DFT results

DFT (r2SCAN) gives the (110) face of CrNb4Si3 (space group I4/mcm, tetragonal) (terminated by Cr2Si2 over 2 Nb and, on the other side, terminated by 2 Nb over Si) a surface energy averaged over both terminations of 2.44 J m-2 and an average isotropic surface stress (positive = tensile) of 1.8 N/m.
DFT (r2SCAN) predicts that the (011) face of ordered Ga0.75Al0.25N (space group Pm, monoclinic) (terminated by Ga2N2 over GaAlN2 and, on the other side, terminated by GaAlN2 over Ga2N2) has a surface energy averaged over both terminations of 1.99 J m-2, an occupied surface-state energy referenced to the valence band top of 0.15 eV, a lowest empty surface level below the bottom of the conduction band of 0.36 eV and an average isotropic surface stress (positive = tensile) of -1.5 N/m.
DFT (r2SCAN) predicts that the (001) face of GaCo6Mn5 (space group Cmmm, orthorhombic) (terminated by Mn2Ga over 3 Co and, on the other side, terminated by 3 Co over 3 Mn) has a surface energy averaged over both terminations of 2.14 J m-2 and an average isotropic surface stress (positive = tensile) of 1.4 N/m.
DFT (r2SCAN) predicts that the (100) face of CaP3 (space group P-1, triclinic) (terminated by a half-occupied layer of P over P and, on the other side, terminated by a half-occupied layer of P over Ca) has a surface energy averaged over both terminations of 0.81 J m-2 and an average isotropic surface stress (positive = tensile) of 1.1 N/m.
DFT (r2SCAN) gives the (001) surface of Ca2Pd2Sb (space group C2/c) (ending in half a plane of Sb over Ca) a surface energy averaged over both terminations of 0.98 J m-2 and an average isotropic surface stress (positive = tensile) of 1.0 N/m.
DFT (r2SCAN) predicts that the (001) face of MnCo3La4O12 (space group P-1, triclinic) (terminated by 2 O over CoMn and, on the other side, terminated by O over La2O) has a surface energy averaged over both terminations of 1.48 J m-2 and an average isotropic surface stress (positive = tensile) of 2.1 N/m.
DFT (r2SCAN) predicts that the (10-13) face of PtZnSbO6 (space group P-31c, trigonal) (terminated by a half-occupied layer of O over Zn, O, PtO, a half-occupied layer of O and SbO and, on the other side, terminated by a half-occupied layer of O over O, PtO, a half-occupied layer of O and SbO) has a surface energy averaged over both terminations of 0.91 J m-2 and an average isotropic surface stress (positive = tensile) of 0.8 N/m.
DFT (r2SCAN) predicts that the (01-11) face of Cu2YbLiP2 (space group P-3m1, trigonal) (terminated by Li over Cu and, on the other side, terminated by Cu over P) has a surface energy averaged over both terminations of 0.93 J m-2 and an average isotropic surface stress (positive = tensile) of 1.1 N/m.
r2SCAN+U gives the (021) surface of Rb2UF6 (space group Cmcm) (ending in F over Rb and 3 F and, on the other side, ending in F over Rb and 2 F) a surface energy averaged over both terminations of 0.26 J m-2 and an average isotropic surface stress (positive = tensile) of 0.3 N/m.
DFT (r2SCAN) gives the (100) face of Sn4CuPtLa2 (space group Amm2, orthorhombic) (terminated by LaCuSn2 over LaPtSn2 and, on the other side, terminated by LaPtSn2 over LaCuSn2) a surface energy averaged over both terminations of 0.77 J m-2 and an average isotropic surface stress (positive = tensile) of 1.7 N/m.
DFT (r2SCAN) gives the (101) face of Pd2NdSi2 (space group I4/mmm, tetragonal) (terminated by Pd over Si and, on the other side, terminated by Nd over Pd) a surface energy averaged over both terminations of 1.60 J m-2 and an average isotropic surface stress (positive = tensile) of 1.0 N/m.
DFT (r2SCAN) gives the (001) face of AgLa2Si2 (space group C2/m, monoclinic) (terminated by Ag over La and, on the other side, terminated by Si over La) a surface energy averaged over both terminations of 0.94 J m-2 and an average isotropic surface stress (positive = tensile) of 1.2 N/m.
DFT (r2SCAN) gives the (10-11) surface of Co2Ta9S6 (space group P-62m) (ending in Ta (out of TaS) over S (out of TaS) and Co and, on the other side, ending in Ta (out of TaS) over S (out of TaS) and Ta) a surface energy averaged over both terminations of 1.93 J m-2 and an average isotropic surface stress (positive = tensile) of 1.9 N/m.
DFT (r2SCAN) predicts that the (100) surface of WMo5Al2 (space group P-4m2) (ending in half a plane of Mo over WMoAl and, on the other side, ending in half a plane of Mo over Mo2Al) has a surface energy averaged over both terminations of 2.99 J m-2 and an average isotropic surface stress (positive = tensile) of 2.3 N/m.
DFT (r2SCAN) predicts that the (110) surface of Pd8Ge (space group I4/mmm) (ending in Pd2Ge over 3 Pd and, on the other side, ending in 3 Pd over 3 Pd) has a surface energy averaged over both terminations of 1.50 J m-2 and an average isotropic surface stress (positive = tensile) of 2.7 N/m.
r2SCAN+U predicts that the (110) face of fresnoite-type VBa2Si2O8 (terminated by Ba over 2 O and, on the other side, terminated by SiO over 2 O) has a surface energy averaged over both terminations of 1.14 J m-2, a lowest empty surface level below the bottom of the conduction band of 0.78 eV and an average isotropic surface stress (positive = tensile) of 0.2 N/m.
DFT (r2SCAN) gives the (100) face of Cu3Au-type Cu3Pt (terminated by PtCu over 2 Cu and, on the other side, terminated by 2 Cu over PtCu) a surface energy averaged over both terminations of 1.91 J m-2 and an average isotropic surface stress (positive = tensile) of 2.1 N/m.
r2SCAN+rVV10 gives the (101) face of CdAg2SiTe2Se2 (space group Fmm2, orthorhombic) (terminated by Se over CdSi and, on the other side, terminated by 2 Te over Se) a surface energy averaged over both terminations of 0.45 J m-2 and an average isotropic surface stress (positive = tensile) of 0.0 N/m.
DFT (r2SCAN) predicts that the (11-21) face of Ti3N (space group P6_322, hexagonal) (terminated by N over 2 Ti and, on the other side, terminated by 2 Ti over Ti) has a surface energy averaged over both terminations of 2.31 J m-2 and an average isotropic surface stress (positive = tensile) of 1.3 N/m.
DFT (r2SCAN) gives the (100) face of W3Ti (space group P4/mmm, tetragonal) (terminated by 2 W over TiW and, on the other side, terminated by TiW over 2 W) a surface energy averaged over both terminations of 3.05 J m-2 and an average isotropic surface stress (positive = tensile) of 4.2 N/m.
DFT (r2SCAN) predicts that the (101) face of T′-phase CuNd2O4 (terminated by CuO over O and, on the other side, terminated by O over Nd) has a surface energy averaged over both terminations of 1.13 J m-2 and an average isotropic surface stress (positive = tensile) of 1.7 N/m.
DFT (r2SCAN) gives the (100) face of GaAg3Ba4 (space group Pmm2, orthorhombic) (terminated by a half-occupied layer of Ba2Ag2 over Ba2AgGa) a surface energy averaged over both terminations of 0.59 J m-2 and an average isotropic surface stress (positive = tensile) of 0.5 N/m.
DFT (r2SCAN) gives the (111) surface of BaSrMg2 (space group Fm-3m) (ending in Ba over Mg and, on the other side, ending in Mg over Sr) a surface energy averaged over both terminations of 0.53 J m-2 and an average isotropic surface stress (positive = tensile) of 0.4 N/m.
DFT (r2SCAN) gives the (0001) surface of 3R-AgNiO2 (space group R-3m) (ending in Ag over O and, on the other side, ending in O over Ni) a surface energy averaged over both terminations of 1.33 J m-2 and an average isotropic surface stress (positive = tensile) of 3.4 N/m.